Calculated properties

Calculations on Ca3Ni4Ge4 in I-43m, cubic with r²SCAN yield a volume per atom of 18 Å³ per atom. With r2SCAN+rVV10, we obtain for Sc3GeS2 in Immm, orthorhombic a volume per atom of 19 Å³ per atom.